Calculations on Ba2V2Se2OF2 [No. 139] ([100] axis strained uniaxially by +1.5%) with DFT-HSE06 (remark: not the ground state) yield a maximum local spin moment of 2.408 Bohr magnetons, an energy relative to the unstrained structure of 1.627 meV/atom and a σ_uniaxial (tensile > 0) of 1.765 GPa.